{"formula": "initially bare NiAl(110), after adsorbing 1.1 S per nm²", "case": "reaction S(g) → S(surface), 0.92 nm² cell", "xc": "r2SCAN+rVV10", "remark": "this method missed its lab check", "mean reaction energy (from zero up to this coverage) [eV]": -5.10}
{"formula": "a free-standing (010) film of 6 cation layers cut from monoclinic (P21/c) ZrO2", "case": "with 2 HF taken up on each face per 27 Å² cell", "xc": "LDA on r2SCAN+rVV10 geometries", "remark": "not checked against measurements", "surface energy (mean of both faces, relative to the crystal and free HF at 0 K) [J/m²]": -1.09, "energy relative to the bulk monoclinic (P21/c) phase and free HF at 0 K [meV per cation]": -302.9, "energy change from the bare film (per HF taken up, negative if favorable) [eV]": -2.230}
{"formula": "α-quartz SiO2(0001) with 9.7 geminal silanols per nm²", "case": "band of the O-H stretch of hydrogen-bonded OH bonded to Si (the lower in wavenumber of 2 such; 7 modes per cell), A_cell = 1.4 nm²", "xc": "r2SCAN+rVV10", "remark": "such values missed their lab check in r2SCAN+rVV10", "harmonic wavenumber of the band's lowest mode [cm-1]": 3401, "harmonic wavenumber of the band's highest mode [cm-1]": 3441}
{"formula": "initially bare CoSi2(111), ending in a Si-Co-Si trilayer, after adsorbing 12.8 F per nm²", "case": "reaction 1/2 F2(g) → F(surface), A = 1.10 nm² per surface cell", "xc": "rev-vdW-DF2//r2SCAN+rVV10", "remark": "not checked against measurements; a rebuilt layer, which a real surface needn't reach", "mean reaction energy (from zero up to this coverage) [eV]": -4.01, "mean reaction energy (from 8.2 per nm² up to this coverage) [eV]": -3.83}